DFT results

Calculations on a nitrogen–sodium defect pair (N_O–Na_Mg) in rock salt magnesium oxide (charge +3, spin 1/2, about C1 symmetry, nucleus: Mg with 5 O at 1.87 to 2.47 Å and 1 N at 1.96 Å, 1.96 Å from the atom with the most spin) with r2SCAN on HSE06 geometries (remark: the isotropic part lacks core polarization) yield a ²⁵Mg isotropic hyperfine coupling constant of -6.61 MHz and a b(²⁵Mg) = (A∥ − a)/2 of -1.52 MHz.